First-principles data

At the r2SCAN meta-GGA level, InGaP2 (space group P3m1) (-1.5% uniaxial strain along [1-100]) shows a ΔE vs. the undeformed cell of 1.883 meV atom⁻¹ and a uniaxial stress σ (positive in tension) of -1.696 GPa.